Computed values

Q: What does r2SCAN+U give for Ba4Mn3Cr(SO4)8 (C2)?
A: The volume is 14.4 Å³ per atom.

Task: estimate the r2SCAN+rVV10 result for Pb3MgS4 (R-3m).
Answer: bulk modulus 65 GPa

Q: What does DFT (r2SCAN) give for Cs2Na10Pt13Cu10 (C2/m)?
A: The work function of the lowest termination of the easiest face is 1.12 eV.

Task: estimate the DFT (r2SCAN) result for WRe (Amm2).
Answer: bulk modulus 349 GPa

Q: What does DFT (r2SCAN) give for U2Mo2C3 (C2/m)?
A: The largest atomic moment is 1.36 μB, the magnetisation is 0.00 T, the size of the spin polarisation at Fermi level is 0.00 % and the lead of parallel spins over the best other order is -21 meV per magnetic atom.

Task: estimate the r2SCAN+rVV10 result for Mg14GeTe16 (I-42m).
Answer: net moment 0.00 μB per atom

Task: estimate the DFT (r2SCAN) result for Ru3Ga (C2).
Answer: density 11.29 g/cm³, energy above competing phases 48 meV/atom, cohesive energy 5.55 eV/atom and states at Fermi level 0.69 per eV per atom

Q: What does DFT (r2SCAN) give for the (001) surface of CuAg5In2 (P4/mmm)?
A: The surface energy is 0.90 J/m².

Task: estimate the DFT (r2SCAN) result for α-quartz SiO2.
Answer: hole self-trapping energy 0.68 eV and depth of the self-trapped hole's level 2.07 eV

Task: estimate the DD-RSH-CAM result for α-Al2O3 (R-3c).
Answer: calculated excess of the least direct gap over the band gap by DD-RSH-CAM 0.00 eV

Q: What does DFT (r2SCAN) give for Ca3ZnO4 (P3_121)?
A: The shear modulus is 71 GPa and the Young's modulus is 177 GPa.

Task: estimate the DFT (r2SCAN) result for Cs2Ba5Nb6O21 (R-3m).
Answer: shear modulus 40 GPa and Young's modulus 104 GPa